First-principles data

| Formula | Space group | System | Method | Result |
|---|---|---|---|---|
| monoclinic Hf2VSe6 | C2/m | - | DFT (LDA) | electronic DOS in a window of about ±0.2 eV centered on the Fermi energy 0.554 states/eV per atom; spin polarization around the Fermi energy 68.35 %; largest local magnetic moment (spin contribution) 1.028 Bohr magnetons |
| monoclinic SnPtS2Se2 | C2/m | - | PBE+D3(BJ) | mean interlayer spacing ⟨d⟩ 5.304 Å |
| CoNiCu | P3m1 | (11-20) surface, 3.8 Å film | PET-OMat-S (machine-learned potential) | E_surf 2.19 J/m2 |
| ZrGeSb | P4/nmm | neutral Ge vacancy, 24-atom cell | DFT-PBEsol | electronic DOS in a window of about ±0.4 eV centered on the Fermi energy 0.408 states/eV per atom |